DFT results

Y₃FeAg, (010)-oriented film, about 8 Å thick (on the ordered crystal's own axes) | HSE06 | density of states within about 0.2 eV of the Fermi level: 0.735 states/eV per atom
monoclinic PdAu₂Cu₂Zn₂(001) slab (space group C2/m), 18.8 Å film | r²SCAN+SOC | density of states within about 0.2 eV of the Fermi level: 0.276 states/eV per atom
Ru2CoNi2Al5 (space group P4/mmm), (110) surface, 4.2 Å film | r2SCAN (remark: doubtful) | density of states within about 0.2 eV of the Fermi level: 0.665 states/eV per atom
Ba2SrZn2Ga2 (space group R-3m), (11-20) surface, 11.2 Å film | optB88-vdW | density of states within about 0.2 eV of the Fermi level: 0.842 states/eV per atom
rhombohedral Hf₆Zn₇(101̄1) slab (space group R3̄m), 8.8 Å film | vdW-DF3-opt2 | density of states within about 0.2 eV of the Fermi level: 1.009 states/eV per atom
InVSe2 (space group P-6m2), (11-20) surface, 8.2 Å film | HISS | density of states within about 0.2 eV of the Fermi level: 0.268 states/eV per atom
La5FeAg2, (010) film, about 12 Å thick (on the ordered crystal's own axes), with Y for the outermost La | PBEsol | density of states within about 0.2 eV of the Fermi level: 1.074 states/eV per atom
orthorhombic Hf₂InB₂(110) slab (space group Cmmm), 6.1 Å film | MS0 | density of states within about 0.2 eV of the Fermi level: 0.489 states/eV per atom
trigonal MnHfSb₂(101̄0) slab (space group P3̄m1), 13.7 Å film | BLYP | density of states within about 0.2 eV of the Fermi level: 0.642 states/eV per atom | spin polarisation near the Fermi level: -0.80 % | largest spin moment on one atom: 3.614 μB
CaCu₂Al, (112̄0)-oriented film, about 10 Å thick, with Sn for the outermost Al | rev-vdW-DF2 | density of states within about 0.2 eV of the Fermi level: 0.463 states/eV per atom
tetragonal IrRh₄ (space group I4/m) | EV93 | density of states within about 0.2 eV of the Fermi level: 1.274 states/eV per atom
hexagonal Y₃ZnGa₃Ge₂(101̄0) slab (space group P6̄2m), 6.1 Å film | r²SCAN+SOC | density of states within about 0.2 eV of the Fermi level: 0.286 states/eV per atom
TiIrAu, (100) film, about 13 Å thick (on the ordered crystal's own axes) | vdW-DF3-opt1 | density of states within about 0.2 eV of the Fermi level: 0.843 states/eV per atom
hexagonal Y₃PtZn₃Si₂ (space group P6̄2m) | HSE06 | density of states within about 0.2 eV of the Fermi level: 0.306 states/eV per atom
monoclinic Ti₄Mo₃ (space group Cm) | LDA | density of states within about 0.2 eV of the Fermi level: 1.190 states/eV per atom
triclinic La₆CN₂(110) slab (space group P1̄), 6.2 Å film | PBEsol | density of states within about 0.2 eV of the Fermi level: 1.008 states/eV per atom
rhombohedral NiCu₄Al₂ (space group R3m) | r²SCAN+rVV10 | density of states within about 0.2 eV of the Fermi level: 0.371 states/eV per atom
YSc₂Cu, (110)-oriented film, about 8 Å thick (on the ordered crystal's own axes), with Li for the outermost Sc | HISS | density of states within about 0.2 eV of the Fermi level: 0.774 states/eV per atom
orthorhombic YIrZn(100) slab (space group Cmcm), 8.3 Å film | HSE06 | density of states within about 0.2 eV of the Fermi level: 0.293 states/eV per atom
hexagonal Pd₃Cu(101̄0) slab (space group P6₃/mmc), 9.3 Å film | HSE06 (remark: doubtful) | density of states within about 0.2 eV of the Fermi level: 0.717 states/eV per atom
tetragonal Y₃Te₂Se (space group I4/mmm) | TASK | density of states within about 0.2 eV of the Fermi level: 0.442 states/eV per atom
monoclinic Sr₂InSn (space group P2₁/m) | HSE06 | density of states within about 0.2 eV of the Fermi level: 0.441 states/eV per atom
tetragonal BaScAu (space group P4/nmm) | PBEsol | density of states within about 0.2 eV of the Fermi level: 1.460 states/eV per atom | shear modulus (Hill average): 11.81 GPa | Young's modulus (Hill average): 32.41 GPa | elastic constant C11: 58.66 GPa | elastic constant C12: 35.98 GPa | elastic constant C13: 33.36 GPa
orthorhombic YZn₂Ge₂(001) slab (space group Cmcm), 7.9 Å film | r2SCAN | density of states within about 0.2 eV of the Fermi level: 0.389 states/eV per atom